r2SCAN+SOC gives the (110) facet of VIr2Zn intermetallic (space group No. 123) (5.9 Å slab) an E_vac − EF of 4.96 eV. r2SCAN+SOC predicts that Sb_Sn (next to 4 Ag, 2 Cu and 8 Ni) in Ni8AgCu3Sn4 intermetallic (space group No. 123) (1/8 substitution) (remark: doubtful: it includes the strain energy of another functional's geometry) has an energy of substitution of 0.18 eV. r2SCAN gives Pd_Nb in A15 Nb3Pt (space group No. 223) (1/24 substitution) a unit cell dimension a of 5.161 Å, an average nearest-neighbor distance at the 14-coordinate dopant site of 2.993 Å and a relative change in mean atomic volume of -0.594 %. DD-RSH-CAM gives Hf3ZrS2Se6 (space group No. 156) a theoretical largest eigenvalue gap in the neighborhood of the Fermi level of 1.130 eV and a theoretical gap between the highest occupied and lowest unoccupied levels of 1.130 eV. LDA predicts that Ti4AuSiN2 (space group P-6m2) has an electronic density of states near the Fermi level (within about 0.4 eV) of 0.527 states/eV per atom. PBEsol predicts that Cl_S (site 1 of 4) in CsCrP2S7 (space group No. 5) (1/28 substitution) has an energy of substitution of 0.36 eV. HSE06 predicts that Rb2MgIBr3 (space group No. 12) has a mean atomic volume of 38.1 Å3/atom. r2SCAN+SOC gives Ga_Al in Sr2AlO3H (space group No. 107) (1/9 substitution) (remark: doubtful: it includes the strain energy of another functional's geometry) an energy of substitution of 2.96 eV. r2SCAN predicts that the (110) facet of titanium tantalum antimonide (Ti2TaSb) (space group No. 123) (9.7 Å slab) has a theoretical electronic band gap of 0.00 eV. optB88-vdW predicts that the (010) surface of HfNb3C2N2 (space group Cm) (7.7 Å film) has an E_vac − EF of 4.18 eV. r2SCAN+SOC predicts that the (101) facet of TaSn2 intermetallic (space group No. 140) (6.5 Å slab) (remark: doubtful: the cells may differ in a second way, such as a distortion that only some of them made, so their differences needn't come from the stated change) has an electronic density of states near the Fermi level (within about 0.2 eV) of 0.623 states/eV per atom. PBEsol predicts that La3NOS2(110) (space group No. 12) (7.8 Å slab) has an electron affinity χ of 1.80 eV. r2SCAN+rVV10 gives As substituting for Ge in GeSi11 (space group C222) (1 in 4) (remark: doubtful: it includes the strain energy of another functional's geometry) an energy of substitution of 0.39 eV. PBEsol gives VW2GeSi5(100) (space group No. 42) (4.5 Å slab) an electronic density of states near the Fermi level (within about 0.2 eV) of 0.655 states/eV per atom. HSE06 predicts that the (110) facet of TiVWMn intermetallic (space group No. 216) (4.2 Å slab) has an E_vac − EF of 4.45 eV. r2SCAN+D3(BJ) gives Zr5P2S4 (space group No. 166) a unit cell dimension a of 3.610 Å and a unit-cell parameter c of 56.11 Å. LDA gives the (11-20) facet of LaNiGa intermetallic (space group No. 194) (8.5 Å slab) an electronic density of states near the Fermi level (within about 0.2 eV) of 0.878 states/eV per atom. r2SCAN gives Au_Fe (site 1 of 2) in TaFe2Pt intermetallic (space group No. 119) (1/18 substitution) an electronic density of states near the Fermi level (within about 0.4 eV) of 0.589 states/eV per atom, a spin polarization ratio near the Fermi energy of -48.38 %, a net spin magnetic moment per cell of 35.48 Bohr magnetons and a max. atomic spin moment ms of 2.621 Bohr magnetons. r2SCAN predicts that neutral V_Ge (4-fold site) in strontium copper aluminum germanide (Sr2Cu4AlGe3) (space group No. 115) (supercell of 30 atoms) has an electronic density of states near the Fermi level (within about 0.4 eV) of 0.445 states/eV per atom. PET-OMat-S (machine-learned potential) gives the (110) facet of VW8 intermetallic (space group No. 139) (13.3 Å slab) a specific surface energy of 3.19 J m⁻². HSE06 predicts that Pd_Pt in barium platinum germanide (BaPtGe3) (space group No. 107) (1/5 substitution) has an electronic density of states near the Fermi level (within about 0.4 eV) of 0.288 states/eV per atom. PBEsol gives Ti4Ir3 intermetallic (space group No. 2) an electronic density of states near the Fermi level (within about 0.4 eV) of 0.809 states/eV per atom. SevenNet-l3i5 (machine-learned potential) gives Zr_Ti (11-fold site) in titanium silicide (Ti2Si3) (space group No. 69) (1/12 substitution) an energy of substitution of -0.37 eV. r2SCAN gives the (100) facet of Pt8Ni intermetallic (space group No. 139) (8.2 Å slab) (remark: doubtful) a net magnetization of 0.40 μ_B/atom. SOGGA predicts that Fe_Ni in Pt3Ni2CuAl6 intermetallic (space group No. 10) (1/4 substitution) (remark: doubtful: it includes the strain energy of another functional's geometry) has an energy of substitution of 0.53 eV. PBEsol+DMFT gives neutral Pb_Fe in lithium iron lead oxide (LiFePb2O6) (space group No. 146) (supercell of 40 atoms) a highest long-lived on-site d-electron moment in the paramagnetic (PM) phase of 1.287 Bohr magnetons and a max. instantaneous d moment of 1.896 Bohr magnetons. HSE06 gives Al substituting for Si (site 1 of 4) in HfW2TiSi4 (space group Pm) (1 in 16) an energy of substitution of 0.75 eV. r2SCAN gives Al substituting for Sn in a sheet of WSnS4 (1 in 6) (remark: doubtful: the cells may differ in a second way, such as a distortion that only some of them made, so their differences needn't come from the stated change) an electronic density of states near the Fermi level (within about 0.4 eV) of 0.344 states/eV per atom. vdW-DF-cx predicts that Lu3Te2SeH3 (space group No. 155) has a bulk modulus K of 82 GPa. r2SCAN predicts that Zr3Ti3GeSi2(10-10) (space group No. 189) (18.2 Å slab) has an electronic density of states near the Fermi level (within about 0.2 eV) of 0.785 states/eV per atom. WC predicts that Ba5Cr5O14 (space group P-3m1) (remark: not the ground state; doubtful: it includes the strain energy of another functional's geometry) has a formation energy of -2.44 eV/atom. HISS gives a (110) slab of barium indium tantalum oxide (BaInTaO5) (approximately 11 Å thick, indexed in the ordered unit cell, with Ca on the outermost Ba sites) a theoretical electronic band gap of 5.02 eV.